Computed values

We ran r²SCAN on La2NiPd in P21/m and found that its C11 is 75.2 GPa, its C12 is 63.4 GPa, its C13 is 52.8 GPa, its C22 is 80.6 GPa, its C23 is 54.4 GPa and its C33 is 86.5 GPa.
We ran r²SCAN on Al4 Ga1 La2 Zn3 in #115 and found that its R(450 nm) is 60 %, its R(550 nm) is 58 %, its R(633 nm) is 59 % and its R(650 nm) is 59 %.
When Au6 Cu1 Pd2 in #12 is calculated with r²SCAN, the electric field gradient Vzz at Pd is 0.98 ×10²¹ V/m², the asymmetry parameter η of the Pd EFG tensor is 0.18, the Pd NQCC (absolute value) is 15.7 MHz, the highest Pd NQR frequency is 4.68 MHz, the electric field gradient Vzz at Cu is -0.50 ×10²¹ V/m² and the asymmetry parameter η of the Cu EFG tensor is 0.19.
When Ge1 In1 Pd6 Sr2 in #12 is calculated with r²SCAN, the R(450 nm) is 55 %, the R(550 nm) is 51 %, the R(633 nm) is 50 % and the R(650 nm) is 49 %.
We ran r²SCAN on Ge8 Ir1 Sc4 in #25 and found that its ratio of absorption cross-section to particle volume for a small sphere suspended in water at wavelengths of 400 to 700 nm is 13 μm²/μm³ and its ratio of absorption cross-section to particle volume for a small sphere suspended in water at wavelengths of 700 to 1350 nm is 5.4 μm²/μm³.
When C1 Se5 Y6 in #12 is calculated with r²SCAN, the L* is 47, the CIE a* is 19, the CIE b* is -8 and the CIE 1976 a,b chroma is 20.
When beta-Hf2O(PO4)2 is calculated with r²SCAN, the hole effective mass along the a axis is 1.9 m_e, the effective mass of holes in the b direction is 2.8 m_e and the c-axis hole mass mh,c is 36 m_e.
When Cu1 Mo3 Ti4 in #47 is calculated with r²SCAN, the volume is 15.3 Å³/atom.